formula; system; method; remark; isotropic part of the ⁷⁵As hyperfine interaction [MHz]; ⁷⁵As anisotropic hyperfine constant b (A∥ = a + 2b) [MHz]
zinc-blende gallium arsenide; complex formed by an As-site vacancy and a Si atom occupying an As lattice site (VAs–SiAs), charge -1, spin 1/2, about C1 symmetry, nucleus: As with 4 Ga at 2.45 to 2.49 Å, 2.49 Å from the atom with the most spin; DD-PBE0 on HSE06 geometries; "this charge is never the stable one; the isotropic part lacks core polarization"; 120; 16.3